Calculated properties

DFT-LDA predicts that CaCs2H2Cl2 [P4/mmm] has a cell volume per atom of 28.5 Å3/atom.

DFT-LDA gives CdCoSe2 [R3m] a cell volume per atom of 22.3 Å3/atom.

PET-OMAD-S (machine-learned potential) gives ordered Sn0.5Ge0.5Te [Fd-3m] a cell volume per atom of 28.2 Å3/atom.

rev-vdW-DF2 gives ordered W0.75Mo0.25Se1.25Te0.75 [P3m1] a unit-cell parameter a of 3.392 Å, a unit-cell parameter c of 26.96 Å, a D_calc of 8.807 g/cc, an average nearest-neighbor distance of 2.613 Å, a minimum distance from Te to its nearest neighbors of 2.721 Å and a longest Te bond length in the first coordination shell of 2.729 Å.

rev-vdW-DF2 gives Ge2Ga2Te5 [P-3m1] ((0001) biaxial strain, ε = +2.4%) a unit-cell parameter a of 4.230 Å, a unit-cell parameter c of 15.96 Å, a D_calc of 6.197 g/cc, an average nearest-neighbor distance of 2.873 Å, a minimum distance from Ge to its nearest neighbors of 2.930 Å and a longest Ge bond length in the first coordination shell of 2.991 Å.

rVV10 gives Mo3PtTe8 [Pmm2] (biaxially strained by +1.5% in the (010) plane, cell otherwise fixed) an average nearest-neighbor distance of 2.776 Å, a minimum distance from Mo to its nearest neighbors of 2.761 Å and a longest Mo bond length in the first coordination shell of 3.190 Å.

rev-vdW-DF2 gives SnPt2S6 [P-31m] a bulk modulus of 40 GPa.

DFT (PBE) predicts that HfSnO4 [Cmmm] (+1% uniaxial strain along [001]) (remark: without LO-TO splitting) has a highest Γ-point phonon frequency of 736 cm^-1.